Simulation summary

We ran hybrid DFT (HSE06) on Ca2PbSnTe4 in P4/mmm and found that its computed direct band gap is 0.79 eV.